DFT results

## lone chromium atom on a free-standing one-layer 1T-SnS2 membrane with two S vacancies, one in each face and as near each other as possible
HSE06+rVV10 on r2SCAN+rVV10 geometries results
remark: the same calculation in r2SCAN+rVV10 missed its lab check; a lower state that displaces an atom of the sheet isn't counted
E_ads at the most favorable site, referenced to the isolated atom, positive for binding: 3.19 eV
lowest-energy-site energy with respect to an adatom on the pristine monolayer: -0.39 eV

## amorphous HfO2 on amorphous InGa3Zn2O8, O atom (bonded to 1 H at 0.97 Å and 1 Ga at 1.88 Å with an angle of 107°; bonded to the added H; 6.2 Å into the amorphous InGa3Zn2O8 from the interface) at an O vacancy with added 2 H (charge +4; 6.2 Å into the amorphous InGa3Zn2O8 from the interface) in a stack
HSE06 ΔSCF results
remark: atoms' shifts narrowly missed their lab check; one small model of the interface; includes a wider rearrangement of the stack; atoms move off their sites; the passivant doesn't stay bonded at the defect
O 1s binding energy shift with respect to the same atom without the defect: 1.52 eV

## stannic sulfide (P-3m1, No. 164), 1T polytype, shear on the (0001) plane along [1-100], all other stress components relaxed
optB88-vdW results
remark: the indices depend on the axes' setting, which may be turned 180° about c from the usual one
τ_true at shear strain γ = 14%: 0.31 GPa

## β-Si3N4(0001) with 6.0 Cl and 6.0 NH per nm², etch step (*N)2(*NH)SiCl + HF(g) + H2O(g) → (*N)2(*NH)SiF + HCl(g) + H2O(g) (HF replacing Cl, with H2O as the proton's relay), 1.50 nm² cell
rev-vdW-DF2//r2SCAN+rVV10 results
remark: not checked against measurements
pre-reaction coadsorption energy of the two molecules (negative values indicate binding): -0.65 eV
E_rxn (non-interacting products minus non-interacting reactants): -0.54 eV
reaction energy from separated reactants to adsorbed products: -1.18 eV
energy to remove the two co-adsorbed product molecules to the gas phase: 0.64 eV

## hydrogen interstitial defect in a-In-Si-O, In/Si = 14/1, q = +1, O–H group with O–In = 2.11, 2.24, 2.51 Å and H···O = 1.53 Å to the next O
DFT (r2SCAN) results
remark: a learned potential made the glass; this method's wavenumbers just missed their lab check
harmonic O-H stretching frequency: 2647 cm⁻¹
length of the O–H bond: 1.019 Å
q_Bader(H): 0.63 e

## TeCl(NiPr2) → Te(NiPr2) + Cl (gas phase)
r2SCAN-D4//ωB97X-D3(BJ) results
remark: not checked against measurements
bond dissociation energy D_0: 2.72 eV

## V_N–2H complex near the Si3N4/Si(001) interface, a-Si3N4 side of interface 1, d = 2.1 Å
DFT (r2SCAN) results
remark: one site in one model; the defect moves or rebonds away from this site; this method missed its lab check
Si-H bond distance, charge state -1: 1.471 Å
ν̃_harm(Si-H), charge state -1: 2262 cm⁻¹
anharmonic Si-H stretch wavenumber, charge state -1: 2192 cm⁻¹
harmonic ω(Si-D) at charge state -1: 1627 cm⁻¹
anharmonic Si-D stretch wavenumber at charge state -1: 1591 cm⁻¹

## platinum (Fm-3m, No. 225), Au solute substituting for Pt at the 60° dislocation with Burgers vector 1/2⟨110⟩, 1/2⟨110⟩(111) slip system, dislocation line along ⟨110⟩, one defect every 8.3 Å along the dislocation
RPBE on PBEsol geometries results
remark: the same calculation in r2SCAN missed its lab check in other metals
defect–dislocation binding energy, positive for attraction: 0.25 eV